Calculated properties

Within SCAN, KVS2O8 (C2/m) (remark: doubtful: it includes the strain energy of another functional's geometry) is found to have a formation energy of -2.02 eV/atom.
Within SevenNet-0 (machine-learned potential), Fe5Co (P2/m) is found to have a formation energy of -0.05 eV/atom.
D022-ordered CrNi3 was studied in LDA, where its formation energy equals -0.03 eV/atom.
Within rMS-RPBEl, NbSn4S6Se4 (P3m1) (remark: doubtful: it includes the strain energy of another functional's geometry) is found to have a formation energy of -0.36 eV/atom.
Nb6MoPd (I4/mmm) was studied in MACE-MPA-0 (machine-learned potential), where its formation energy equals -0.09 eV/atom.
Co3PtNi2 (P3m1) was studied in PBEsol, where its formation energy equals 0.05 eV/atom.
Co2TiSi2 (I4/mmm) was studied in PBEsol, where its formation energy equals -0.69 eV/atom.
Within PET-OMat-S (machine-learned potential), MnCr2GeS6 (R3) (R3 order with 38% unlike pairs) is found to have a formation energy of -0.53 eV/atom.
Cs2SiF6 (Fm-3m) was studied in LDA, where its formation energy equals -3.61 eV/atom. As measured, Cs2SiF6 (Fm-3m) has a formation enthalpy of -2801 kJ/mol (298 K).
Within optB88-vdW, PdTe (Fm-3m) is found to have a formation energy of -0.19 eV/atom. As measured, PdTe (P63/mmc) has a formation enthalpy of -9 kcal/mol (298 K).
Within PBEsol, AuAlO2 (R3m) is found to have a formation energy of -1.36 eV/atom.
MnSn4 (Fmmm) was studied in MACE-MPA-0 (machine-learned potential), where its formation energy equals 0.05 eV/atom.